Calculated properties

At the DFT (PBEsol) level, CdHgSTe (R3m) (at a pressure of 1.5 GPa) shows a length of lattice vector a of 4.322 angstrom, a cell parameter along the c axis of 21.28 angstrom, a theoretical density of 6.841 g/cm³, an avg. NN distance r<sub>NN</sub> of 2.575 angstrom, a shortest center-to-vertex distance in the Hg coordination polyhedron of 2.592 angstrom and a distance from mercury to the furthest atom in its first coordination sphere of 2.783 angstrom. At the DFT (PBEsol) level, the barium lead zirconium oxide BaPbZr<sub>2</sub>O<sub>6</sub> (I4mm) (under biaxial strain of -0.8% in the (001) plane) shows a length of lattice vector a of 5.835 angstrom, a cell parameter along the c axis of 8.477 angstrom, a theoretical density of 7.168 g/cm³, an avg. NN distance r<sub>NN</sub> of 2.170 angstrom, a shortest center-to-vertex distance in the O coordination polyhedron of 2.009 angstrom and a distance from oxygen to the furthest atom in its first coordination sphere of 2.230 angstrom. At the DFT (PBE) level, TiMoCN (P3m1) shows a length of lattice vector a of 2.935 angstrom, a cell parameter along the c axis of 11.05 angstrom, a theoretical density of 6.841 g/cm³ and an avg. NN distance r<sub>NN</sub> of 2.161 angstrom. According to PBE+U, the cesium mercury vanadium fluoride CsHgVF<sub>6</sub> (Imma) has a length of lattice vector a of 7.770 angstrom, a lattice parameter b of 7.888 angstrom and a cell parameter along the c axis of 10.70 angstrom. At the DFT (PBEsol) level, the magnesium zinc cadmium oxide Mg<sub>2</sub>ZnCdO<sub>4</sub> (P-4m2) (+1% uniaxial strain parallel to [110]) shows a length of lattice vector a of 3.331 angstrom, a cell parameter along the c axis of 9.279 angstrom, a theoretical density of 4.685 g/cm³, an avg. NN distance r<sub>NN</sub> of 2.005 angstrom, a shortest center-to-vertex distance in the O coordination polyhedron of 1.978 angstrom and a distance from oxygen to the furthest atom in its first coordination sphere of 2.189 angstrom. At the PBE+D3(BJ) level, ReVMo2S8 (No. 25) (ε_biax = +1% in the (010) plane) shows a length of lattice vector a of 3.178 angstrom, a lattice parameter b of 11.60 angstrom, a cell parameter along the c axis of 5.496 angstrom, a theoretical density of 5.619 g/cm³, an avg. NN distance r<sub>NN</sub> of 2.372 angstrom and a shortest center-to-vertex distance in the S coordination polyhedron of 2.345 angstrom. At the DFT (PBEsol) level, Cs<sub>2</sub>Sn<sub>2</sub>Br<sub>3</sub>I<sub>3</sub> (Cmmm) shows a length of lattice vector a of 11.96 angstrom, a lattice parameter b of 12.35 angstrom, a cell parameter along the c axis of 5.735 angstrom, a theoretical density of 4.405 g/cm³, an avg. NN distance r<sub>NN</sub> of 3.132 angstrom and a shortest center-to-vertex distance in the Cs coordination polyhedron of 3.833 angstrom. According to DFT (PBEsol), the Cu-Mn-Sn compound Cu<sub>2</sub>MnSn (Ama2) (+1.5% uniaxial strain parallel to [100]) (remark: not the ground state) has a length of lattice vector a of 4.327 angstrom, a lattice parameter b of 9.416 angstrom, a cell parameter along the c axis of 5.526 angstrom, a theoretical density of 8.873 g/cm³, an avg. NN distance r<sub>NN</sub> of 2.602 angstrom and a shortest center-to-vertex distance in the Cu coordination polyhedron of 2.546 angstrom. At the DFT (PBE) level, the titanium telluride Ti<sub>3</sub>Te<sub>4</sub> (C2/m) (under biaxial strain of +1% in the (001) plane) shows a length of lattice vector a of 14.55 angstrom, a lattice parameter b of 3.848 angstrom, a cell parameter along the c axis of 7.058 angstrom, a theoretical density of 6.312 g/cm³, an avg. NN distance r<sub>NN</sub> of 2.767 angstrom and a shortest center-to-vertex distance in the Ti coordination polyhedron of 2.723 angstrom. According to DFT (PBE), the Ti-Mo-Fe compound Ti<sub>2</sub>MoFe (P2/m) has a length of lattice vector a of 2.766 angstrom, a lattice parameter b of 4.136 angstrom, a cell parameter along the c axis of 5.141 angstrom, a theoretical density of 7.058 g/cm³, an avg. NN distance r<sub>NN</sub> of 2.567 angstrom and a conventional-cell β of 98.02 deg. At the DFT-LDA level, TaNb<sub>2</sub>CN<sub>2</sub> (C2) (under biaxial strain of +1.2% in the (100) plane) shows a length of lattice vector a of 6.353 angstrom, a lattice parameter b of 5.166 angstrom, a cell parameter along the c axis of 4.144 angstrom, a theoretical density of 10.38 g/cm³, an avg. NN distance r<sub>NN</sub> of 2.203 angstrom and a shortest center-to-vertex distance in the N coordination polyhedron of 2.198 angstrom. At the DFT (PBE) level, BaSrTiRuO<sub>6</sub> (P4mm) (under biaxial strain of -0.75% in the (110) plane) shows a length of lattice vector a of 3.967 angstrom, a cell parameter along the c axis of 7.984 angstrom, a theoretical density of 6.210 g/cm³, an avg. NN distance r<sub>NN</sub> of 2.129 angstrom, a shortest center-to-vertex distance in the O coordination polyhedron of 1.908 angstrom and a distance from oxygen to the furthest atom in its first coordination sphere of 2.048 angstrom.